Computed values

According to PET-MAD-S 1.6 (machine-learned potential), TaGe2 (P6222) (-4.5% biaxial strain in the (10-10) plane, other dimensions held) has an energy relative to the unstrained structure of 90.34 meV atom⁻¹ and a ⟨σ_∥⟩ (tension positive) of -23.32 GPa.

According to EAM (force field), Fe2CuNi5 (Pmmm, No. 47) ((001) in-plane biaxial strain of -0.5%) has an energy relative to the unstrained structure of 0.273 meV atom⁻¹ and a ⟨σ_∥⟩ (tension positive) of -0.791 GPa.